Computed values

| crystal | space group | method | remark | formation energy referenced to the Pnma phases of SnTe and GeTe [meV atom⁻¹] |
|---|---|---|---|---|
| Sn7GeTe8 | Cm | r²SCAN+rVV10 | doubtful: it includes the strain energy of another functional's geometry | 5.165 |
| monoclinic Ge5Sn3Te8 | Cm | MACE-MPA-0 (machine-learned potential) | doubtful: it includes the strain energy of another functional's geometry | 22.63 |